Computed values

When MgCd4Zn3O8 in Pm (+2.4% uniaxial strain along [001], other dimensions held) is calculated with HSE06@PBE, the computed direct band gap is 1.744 eV.
We ran DFT (PBEsol) on K2TaNbS6 in P4/mmm (remark: doubtful) and found that its electronic DOS in a window of about ±0.2 eV centered on the Fermi energy is 0.331 states/eV per atom.
When Mo2S3Te in P-3m1 (P3m1 order with 5% unlike pairs) is calculated with PBE+D3(BJ), the mean atomic volume is 18.9 A^3/atom.
We ran HSE06 hybrid DFT on cubic perovskite rubidium magnesium fluoride and found that its computed VBM–CBM gap is 9.53 eV.
We ran optB88-vdW on Hg3S2Te in P3m1 and found that its mean atomic volume is 28.7 A^3/atom.
We ran PET-OMat-S (machine-learned potential) on orthorhombic PdPt₂Ni in Pmmm (uniaxially strained by -3.6% along [010]) and found that its ΔE vs. the undeformed cell is 5.436 meV/atom and its uniaxial normal stress (compression negative) is -3.095 GPa.
We ran DFT (PBEsol) on trigonal AuYSe₂ in P3m1 and found that its density is 7.081 g cm⁻³, its average nearest-neighbor distance is 2.674 angstrom, its cell length a is 4.497 angstrom, its lattice parameter c is 5.943 angstrom and its avg. NN distance at the Y site (4 neighbors) is 2.723 angstrom.
We ran PET-OMat-S (machine-learned potential) on Pb4Zn4S7Se in Cm and found that its Hill shear modulus is 16.16 GPa, its VRH-averaged elastic modulus E is 43.10 GPa, its Poisson's ratio (Voigt–Reuss–Hill average) is 0.334, its speed of sound (longitudinal, polycrystalline) is 3.346 km s⁻¹, its vt (polycrystal) is 1.671 km s⁻¹ and its Debye temperature from elastic wave velocities is 190.9 K.